First-principles data

## amorphous In-Ga-Zn-O (In:Ga:Zn = 2:1:1), Ga atom (neighbours O at 1.87, 1.91 and 1.92 Å; H at 1.55 Å; nearest metal In at 3.01 Å; 1.55 Å from the defect) at an O vacancy with one H 2.3 Å away (charge -1; as H on metal; the missing O was bonded to 1 In and 2 Ga; the metals nearest to the vacant site are Ga at 1.7 Å, In at 1.7 Å, Ga at 2.2 Å, Zn at 3.2 Å and In at 3.2 Å)
HSE06 ΔSCF on r2SCAN geometries results
remark: not checked against measurements; a learned potential made the glass; it may ionize in a larger cell; metals trap two of the electrons, and in HSE06 such forms are almost never as stable as charge +1; without the cell's charged background, about 0.2 eV higher per unit of positive charge
core-level Ga 2p binding-energy shift (relative to its element's mean in the defect-free film): 0.10 eV

## interstitial oxygen in amorphous indium gallium zinc oxide (In:Ga:Zn = 1:3:6), per-site values, averaged
r2SCAN + transition-state theory results
remark: a learned potential made the glass; not checked against measurements; it may sooner change its charge at some sites; a lower hop is often missed
log10 of the lowest-barrier hop's rate per second (charge -2, the spare oxide ion moves on, at 100 °C): 2.8
log10 of the lowest-barrier hop's rate per second (charge -2, the spare oxide ion moves on, at 250 °C): 5.7
log10 of the lowest-barrier hop's rate per second (charge -2, the spare oxide ion moves on, at 400 °C): 7.3

## amorphous In-Ga-Zn oxide (In:Ga:Zn = 1:1:2), O atom (bonded to 1 In, 1 Ga and 2 Zn; 2.49 Å from the defect) at interstitial H (charge -1; as H on metal; nearest metals Ga at 1.7 Å, Zn at 1.8 Å, Zn at 2.3 Å, Ga at 2.4 Å and Ga at 3.5 Å)
HSE06 on r2SCAN geometries results
remark: such values missed their lab check; a learned potential made the glass; usually not the lowest form at this charge; the sign means little, as η is near 1
quadrupole coupling C_Q of ¹⁷O: 2.21 MHz

## monoclinic ZrO2 (P21/c), N on O's site next to Si on Zr's site, charge +2, spin 1/2, on the O site with 3 Zr at a mean 2.09 Å, about C1 symmetry, nucleus: O with 1 Si at 1.71 Å and 2 Zr at 2.16 to 2.21 Å, 2.38 Å from the atom with the most spin
r2SCAN on HSE06 geometries results
quadrupole coupling eQVzz/h of ¹⁷O: -3.54 MHz
net spin on the atom (in its Voronoi cell): 0.043 electrons

## elementary step *Si2H6 → 2 *SiH3 on Mo(321) in the presence of 3.6 preadsorbed N(CH3)2 species per nm², lateral cell area: 1.11 nm²
RPBE//rev-vdW-DF2 results
remark: the layer rearranges into a higher form than its reference, and a lower one may exist; getting through the layer probably has a higher barrier; only an estimate, as no saddle converged
energy of the transition state relative to the gas-phase reactant: 1.91 eV

## SiH2Cl2 adsorbed on Ni/Si-terminated NiSi(111) precovered with 1.9 dmap per nm², 1.54 nm² cell, dmap: 1-dimethylamino-2-propoxide
rev-vdW-DF2 results
remark: an adsorbed state may be short-lived; only a state on top of the layer, and a chemisorbed one may have been missed; the layer has a lower arrangement that the search missed
longest Cl-Si bond length within the adsorbate: 2.07 Å
Si-H bond length within the adsorbate: 1.48 Å

## interstitial oxygen near the interface between amorphous Al2O3 and bixbyite In2O3(001), 5.0 Å into the amorphous Al2O3 from interface 1, bonded to 2 Al + 1 O at charge 0, bonded to 3 Al at charge -2, Fermi level at the VBM of bixbyite In2O3, against O2 molecules
HSE06 results
remark: one site in one model; not checked against measurements
formation energy (charge 0): 1.08 eV

## O vacancy near the o-HfO2(100)/a-SiO2 interface, 5.0 Å into the amorphous SiO2 from interface 1, total charge +1, reaction: Si-H-Si → Si-Si + H on a nearby anion
r2SCAN + transition-state theory with a kT/h prefactor results
remark: one path at one site in one model; may include a change elsewhere in the stack; not checked against measurements
log10 of the zero-point-corrected forward rate per second (at 125 °C): -5.6
log10 of the zero-point-corrected forward rate per second (at 400 °C): 2.2

## Si2N2O (Cmc21), Ni on Si's site, charge -2, spin 1, about C1 symmetry, nucleus: Si with 1 O at 1.64 Å and 3 N at 1.65 to 1.76 Å, 3.16 Å from the atom with the most spin
r2SCAN on HSE06 geometries results
remark: the isotropic part lacks core polarization
isotropic ²⁹Si hyperfine coupling a: 2.58 MHz
axial ²⁹Si hyperfine coupling b (A∥ = a + 2b): 0.38 MHz

## surface reaction TaI5* + Si* ⟶ TaI4* + SiI* over Si-terminated TaSi2(10-12) with 11.8 nm⁻² of preadsorbed Si, lateral cell area: 1.53 nm²
rev-vdW-DF2 results
remark: the barrier may be too high, as the path starts above the reactants' lowest state; the surface itself rearranges
Ta-I distance in the transition state (breaking bond): 3.15 Å
I-Si distance in the transition state (forming bond): 2.83 Å
magnitude of the transition state's imaginary frequency (rigid slab): 18 cm-1
net Bader charge on the adsorbate in the transition state: -0.10 e
zero-point correction to the forward barrier: -0.01 eV

## HF-induced Si–Si bond scission in the silicon model cluster SiH(SiH3)2–SiH3 in the aqueous phase, with 4 extra explicit water molecules and 1 M etchant, via a direct route with no adduct, other than the lowest route identified
DLPNO-CCSD(T)/CBS//B3LYP-D4 plus ωB97M-V/SMD solvation results
remark: this method missed its lab check
Gibbs energy barrier at 25 °C (largest rise from the reactants or any minimum reached first): 140.2 kJ/mol

## ZrB2 (P6/mmm), Cr migration by the vacancy mechanism, on Zr's site, paired with a vacancy of Zr
RPBE on r2SCAN geometries results
remark: not checked against measurements; activation energies built on it missed their lab check
migration barrier (within the (001) plane): 5.10 eV
upper bound on the migration barrier (in all three dimensions): 7.72 eV
top of the highest hop in which the guest moves (above the lowest guest-vacancy pair): 3.38 eV

## O transport along the coincidence interface of Ru(0001) with TiN(111), Ti-terminated, surface cell ratio 16:13, misorientation 13.9°, ε1 = 0.3% and ε2 = 0.3% in TiN
PBEsol results
remark: the same calculation in r2SCAN missed its lab check; an idealized interface
segregation energy from its most stable site in bulk Ru (negative if bound): -3.73 eV

## amorphous In-Ga-Zn-O (In:Ga:Zn = 3:2:1), O atom (bonded to 2 In and 2 Ga; 3.06 Å from the defect) at interstitial H (charge +1; as a hydroxyl; nearest metals Ga at 2.4 Å, In at 2.6 Å, Ga at 2.7 Å, Ga at 3.1 Å and Ga at 3.2 Å)
LAK on r2SCAN geometries results
remark: such values missed their lab check; a learned potential made the glass; includes a lasting rearrangement of the glass
quadrupole coupling C_Q of ¹⁷O: 2.32 MHz

## Zn2SnO4 (P4122) doped with 1.5×10^21 cm^-3 W on Zn sites (6.25% substitution), uncharged dopants in a regular array, each next to 6 oxygen atoms, r2SCAN lattice as before doping, point symmetry 2 at the dopant, SOC ignored
TASK on r2SCAN geometries results
remark: the same calculation in HSE06 missed its lab check
calculated change in the band gap (undoped host with as many electrons in jellium): -0.055 eV
rise of the absorption edge (undoped host with as many electrons in jellium): 1.244 eV
optical effective mass (undoped host with as many electrons in jellium): 0.481 m_e
unscreened plasma energy (undoped host with as many electrons in jellium): 2.10 eV

## α-cristobalite SiO2(101) with 4.9 single silanols per nm², reaction O-AlEt2* + H2O2 → O-AlEt(OOH)* + C2H6 (co-reactant's ligand exchange; following O-H* + AlEt3 → O-AlEt2* + C2H6; the grafted Al is bonded to one O and one OH of the surface), 1.63 nm² cell
r2SCAN+rVV10 results
length of the new Al-O bond in the product: 1.79 Å
length of the new H-O bond in the product: 0.98 Å